Computed values

DFT-PBEsol run on Ca₂CdAs₂ (Cmc2₁), carriers: electrons, per-atom: 0.05 finished: critical temperature for superconductivity at an electron doping concentration of 0.05 per atom = 1.2 K, superconducting T_c from an anisotropic calculation with 0.05 excess electrons/atom = 1.5 K, λ at an electron doping of 0.05 e/atom = 0.49, Allen-Dynes logarithmic average frequency ω_ln for n-type doping of 0.05 carriers per atom = 10.8 meV